Calculated properties

According to r2SCAN, Pd$_{13}$In$_{2}$ (P$\bar{1}$) has a states at the Fermi level of 1.14 per eV per atom.